{"formula": "Hf2SnN (hafnium tin nitride)", "sg": "P6_3/mmc, No. 194", "case": "in the unit cell of Hf2GeN", "xc": "GGA-PBEsol", "remark": "without LO-TO splitting", "maximum zone-center phonon frequency (no LO-TO splitting) [cm^-1]": 599}
{"formula": "MnCoNi4 intermetallic", "sg": "Pmmm, No. 47", "xc": "MS-PBEl", "total magnetic moment per atom [μ_B/atom]": 1.3}
{"formula": "Ge2Sn3S4Se6", "sg": "P3m1, No. 156", "xc": "PET-OMat-S+D3(BJ) (machine-learned potential)", "G_VRH [GPa]": 15.77, "E_Hill [GPa]": 41.10, "C11 [GPa]": 107.7, "C12 [GPa]": 39.88, "C13 [GPa]": 22.77, "C33 [GPa]": 24.02}
{"formula": "MgLuScIn intermetallic", "sg": "F-43m, No. 216", "xc": "HSE", "wavenumber of the lowest-lying optical phonon at the Brillouin zone centre (negative if imaginary) [cm^-1]": 123.5}
{"formula": "WTaGeSi3", "sg": "Amm2, No. 38", "xc": "r²SCAN", "volume per atom [Å³/atom]": 14}
{"formula": "ordered Sn0.6Si0.3Ge0.1", "sg": "R3m, No. 160", "case": "3 GPa", "xc": "GGA-PBEsol", "volume per atom [Å³/atom]": 27}
{"formula": "Li2ScO6Cl", "sg": "R-3", "xc": "HSE", "ρ [g cm⁻³]": 3.525, "mean distance to the closest neighbouring atom [angstrom]": 1.760, "unit cell dimension a [angstrom]": 5.015, "cell length c [angstrom]": 12.35, "average Li-site bond length (3 nearest neighbors) [angstrom]": 2.004}
{"formula": "Cu2Zn3 intermetallic", "sg": "P-3m1, No. 164", "case": "in the unit cell of Cu2Al3", "xc": "HSE", "N(E) within ~0.2 eV of E_F [states/eV per atom]": 0.314}
{"formula": "Ca2SF2", "sg": "I4/mmm, No. 139", "xc": "GGA-PBEsol", "computed energy band gap [eV]": 3.2}
{"formula": "Zr3MnO (zirconium manganese oxide)", "sg": "Pm-3m, No. 221", "xc": "CHGNet 0.3.0 (machine-learned potential)", "volume per atom [Å³/atom]": 18}
{"formula": "BaAg2Zn intermetallic", "sg": "R-3m, No. 166", "xc": "rev-vdW-DF2", "N(E) within ~0.2 eV of E_F [states/eV per atom]": 0.497, "mean Fermi velocity ⟨v_F⟩ [10⁵ m/s]": 6.089}
{"formula": "ordered In0.5Ga0.5S", "sg": "R3m, No. 160", "case": "uniaxial strain ∥ [0001]: -1%", "xc": "HSE06+D3(BJ)", "computed lowest direct bandgap [eV]": 1.903, "strain energy E_s [meV/atom]": 0.318, "uniaxial stress σ (positive in tension) [GPa]": -0.457}